α-cristobalite SiO2 (P41212), Fe substituting for Si, 25% Fe
functional: HSE06
calculated widest gap near the Fermi level: 2.201 eV
calculated gap between filled and empty levels: 2.082 eV
net spin moment of the cell: 4 μB
largest spin moment on one atom: 3.247 μB
experiment: undoped SiO2 (α-quartz, P3121): band gap 8.9 eV